formula  system  functional  remark  isotropic Hf-177 hyperfine coupling of the atom with the most spin (charge state -1) [MHz]
O vacancy near the interface of the (001) face of monoclinic HfO2 on amorphous SiO2  3.5 Å into the monoclinic HfO2 from interface 2, at a site bonded to 3 Hf  HSE06  one site in one model; this method missed its lab check  9.7